Calculated properties

the Co-Mg-In compound CoMg2In2 in P4/mmm, tetragonal was studied in LAK (remark: doubtful: the cell and its end members may not have kept one structure), where its E_mix (ref. CoIn4 and CoMg4, both Pm-3m) equals -30.32 meV atom⁻¹.
the Co-Mg-In compound CoMgIn3 in Pm-3m, cubic was studied in mBEEF (remark: doubtful: the cell and its end members may not have kept one structure), where its E_mix (ref. CoIn4 and CoMg4, both Pm-3m) equals -50.51 meV atom⁻¹.